Simulation summary

Q: What does r2SCANh give for ZnTiN2 [P3m1, #156]?
A: The formation energy from the elements is -1.05 eV atom⁻¹.